First-principles data

In4AsP3 (Pm) by PBE0 (remark: doubtful: it includes the strain energy of another functional's geometry) → E − E(Cm order, 42% unlike pairs) -0.838 meV/atom
Cd₄SeTe₃ (Cc, no. 9) by PBEsol → E − E(Cm order, 42% unlike pairs) -1.268 meV/atom
AlGa₃Sb₄ (Cc, no. 9) by revPBE (remark: doubtful: it includes the strain energy of another functional's geometry) → E − E(Cm order, 42% unlike pairs) 0.046 meV/atom
In3AlAs4 (Amm2) by r2SCAN → E − E(Cm order, 42% unlike pairs) 5.577 meV/atom
Ga₃AlAs₄ (Pm, no. 6) by PET-OMAD-S (machine-learned potential) → E − E(Cm order, 42% unlike pairs) 0.024 meV/atom
Nb₃AsP₂ (Cm, no. 8), Cm site ordering, fraction of unlike pairs = 50% by PBEsol → E − E(Cm order, 42% unlike pairs) -1.140 meV/atom
BeZn3Te4 (Pm) by PBEsol (remark: doubtful: it includes the strain energy of another functional's geometry) → E − E(Cm order, 42% unlike pairs) 4.185 meV/atom
Zn₄SSe₃ (Cc, no. 9) by PBE+D3(BJ) (remark: doubtful: it includes the strain energy of another functional's geometry) → E − E(Cm order, 42% unlike pairs) 0.023 meV/atom
GaIn₃N₄ (Cc, no. 9) by r2SCAN → E − E(Cm order, 42% unlike pairs) -7.543 meV/atom
In3AlSb4 (Cm) by PET-OMAD-S (machine-learned potential) → E − E(Cm order, 42% unlike pairs) 3.856 meV/atom